formula; space group; case; functional; remark; result
RuCp2 adsorbed on Ge(100)-(2×1), with one SH and one H on each dimer, and every SH on the same side of the row; -; coverage 0.78 per nm², intact; RPBE-D3//r²SCAN+rVV10; not checked against measurements; adsorption energy (negative if bound) -0.66 eV
Ru (ruthenium); No. 194; solute element Mn at the (0001)-oriented free surface, unreconstructed, with the B step (close-packed, with a triangular microfacet), on the vicinal (01-19) surface with terraces 10.5 Å wide on average, between A and B steps in turn, one Mn per 8.1 Å of step, with Mn in place of a step-edge Ru atom; RPBE on rescaled PBEsol geometries; -; magnetic moment of Mn 3.5 μB
atomic N adsorbed on β-Si3N4(10-10) with 4.5 NH2 and 4.5 NH per nm²; -; coverage 0.76 per nm²; r²SCAN+rVV10; "at best metastable, as a reacted form is lower in r2SCAN+rVV10; a bond of the surface opens"; "shortest bond from adsorbate N to surface Si 1.73 Å; shortest bond from adsorbate N to surface N 1.37 Å"
C-type yttrium oxide; -; Hf-Al pair (HfY–AlY), charge -1, on the Y site with 6 O at 2.25 to 2.33 Å and the Y site with 6 O at 2.28 Å, atom: Hf with 6 O at 1.97 to 2.21 Å, part of the defect; r²SCAN; -; Bader charge of Hf (ground state) 2.59 e